Calculations on Bi2NiF8 in C2/m with HSE yield a theoretical monolayer bandgap Eg of 5.57 eV.